Computed values

Q: What does LDA give for monoclinic Au3Pd4Ti (C2/m, no. 12)?
A: The electronic DOS in a window of about ±0.4 eV centered on the Fermi energy is 0.546 states/eV per atom.

Task: estimate the HISS result for Au at the Pt position (AuPt) in monoclinic NiPtGe2 (P2_1/m, no. 11) (x_Au = 25%).
Answer: electronic DOS in a window of about ±0.4 eV centered on the Fermi energy 0.246 states/eV per atom